{"formula": "cubic AlMo₂Nb", "sg": "Fm-3m, no. 225", "case": "element: Al", "xc": "r2SCAN, initial state alone", "site-averaged Al 2p3/2 BE (initial-state approximation) [eV]": 71.13, "site-to-site spread (max − min) of Al 2p3/2 binding energies in the initial-state approximation [eV]": 0.00}